{"formula": "zinc-blende CuCl", "sg": "F-43m", "case": "(110) facet, slab thickness = 3.8 Å", "xc": "DFT (PBE)", "mean distance to the nearest neighbour [Å]": 2.251, "distance between the film's outermost nuclei [Å]": 2.174, "shortest distance between two atoms [Å]": 2.251}